DFT results

Fe$_{3}$Pd$_{12}$Al in No. 123
functional: DFT-r2SCAN
magnetic moment: 0.8 μB per atom

Tl$_{2}$SrZnF$_{6}$ in No. 12
functional: r2SCAN+SOC
valence-band spin splitting: 0.00 meV
valence-band spin-splitting strength α$_{v}$: 0.00 eV Å
conduction-band spin splitting Δ$_{c}$: 0.00 meV
spin-splitting strength α in the conduction band: 0.00 eV Å

MoCl$_{4}$ (molybdenum(IV) chloride) in No. 162
functional: r2SCAN+U+rVV10
hole effective mass m$_{h}$* in the (001) plane: 7.4 m_e
m*$_{h}$,∥c: 4.0 m_e

Ca$_{3}$Pd$_{4}$Al$_{4}$ in No. 217
functional: DFT-r2SCAN
interband contribution to ε$_{2}$ at 0.5 eV: 75
interband contribution to ε$_{2}$ at 0.75 eV: 40
interband contribution to ε$_{2}$ at 1 eV: 29
interband contribution to ε$_{2}$ at 1.25 eV: 24
interband contribution to ε$_{2}$ at 1.5 eV: 18
interband contribution to ε$_{2}$ at 2 eV: 15

Rb$_{6}$ZnS$_{4}$ in No. 186
functional: r2SCAN+rVV10
energy above hull (E$_{hull}$): 0.0 meV atom⁻¹
E$_{coh}$: 2.98 eV/atom
theoretical density: 3.36 g/cm^3

Y$_{3}$Ni$_{2}$Pd in No. 123
functional: DFT-r2SCAN
formation energy from the elements: -0.5 eV/atom

C$_{3}$H$_{7}$MnNO$_{6}$ in No. 33
functional: r2SCAN+U+rVV10
average QTAIM charge of N: -1.18 e
average QTAIM charge of H: 0.31 e
average QTAIM charge of Mn: 1.61 e
average QTAIM charge of C: 1.72 e
average QTAIM charge of O: -1.30 e

LaMgSi3 in Cmcm
functional: DFT-r2SCAN
spectral extent of optical hyperbolicity: 0.00 eV
⟨ε$_{2}$^inter⟩ (800–2500 nm): 43

ZnMnO$_{3}$ in No. 12
functional: r2SCAN+U
principal component of the electric field gradient at the zinc site: 2.57 ×10²¹ V/m²
η of the EFG at Zn: 0.66
size of the Zn NMR quadrupolar coupling C$_{Q}$: 7.59 MHz
highest nuclear quadrupole resonance frequency of zinc: 2.12 MHz
principal component of the electric field gradient at the manganese site: -0.64 ×10²¹ V/m²
η of the EFG at Mn: 0.63

KMgInBr$_{6}$ in No. 163
functional: r2SCAN+rVV10
first-neighbor distance r(Mg–Br): 2.67 Å
first-neighbor distance r(In–Br): 2.69 Å
first-neighbor distance r(K–Br): 3.22 Å

Na$_{2}$LaAcTe$_{4}$ in No. 10
functional: r2SCAN+rVV10 shifted to the HSE06 gap
calculated E$_{onset}$ − E$_{g}$: 0.65 eV
direct optical absorption onset E$_{onset}$ at 10 μm⁻¹: 2.82 eV
optical absorption coefficient for vertical transitions at a wavelength of 589 nm: 0.00 per μm
maximum theoretical PV efficiency for a 0.5-micrometer-thick absorber (direct absorption only): 6.2 %

Hf$_{2}$NiGe$_{2}$ in No. 12
functional: DFT-r2SCAN
Bader volume averaged over Hf sites: 14.7 Å3
Bader volume averaged over Ni sites: 14.1 Å3
Bader volume averaged over Ge sites: 19.0 Å3

LaTi$_{2}$Sn in No. 63
functional: DFT-r2SCAN
shortest Ti–Ti distance: 2.80 Å
first-neighbor distance r(Ti–Sn): 2.93 Å
first-neighbor distance r(La–Sn): 3.25 Å

C17H11N3O3 in P21
functional: r2SCAN+rVV10
energy separation between the two highest valence bands: 0.00 eV

SrMnPoO$_{6}$ in No. 149
functional: DFT-HSE06
calculated E$_{g}$^dir: 3.18 eV
calculated SOC-corrected band gap: 3.13 eV

MoO(P2O7) in C2/m
functional: r2SCAN+rVV10
effective hole mass for density of states calculations: 12 m_e
effective density of states for holes at T = 300 K: 9.8e+20 per cm³
energy separation between the two highest valence bands: 0.26 eV